orthorhombic silicon carbodiimide nitride (Si2CN4) (Aea2), sulfur incorporated on the nitrogen sublattice, on the 8b site with 1 C neighbours at a mean 1.21 Å
functional: hybrid DFT (HSE06)
distance from the S atom to its nearest neighbour, C (charge -1): 1.80 Å
displacement of the S atom from the lattice site (charge -1): 0.40 Å